First-principles data

crystal & symmetry & case & functional & result \\
\hline
NaCl-type calcium monoselenide & - & - & PBEsol on HSE06 bands with spin–orbit coupling & isotropic average of the electron mobility at T = 300 K 75.36 cm2/V·s; hole mobility at 300 K averaged over x, y and z 45.15 cm2/V·s \\
antifluorite Li2Se & Fm-3m & +1% biaxial strain in the (001) plane & LDA & theoretical lowest direct bandgap 3.364 eV \\